* Li3Ni2Si2 (space group #166): the RPA on formation and cohesion (on PBEsol's orbitals) energy of formation from the elements within the RPA -0.39 eV/atom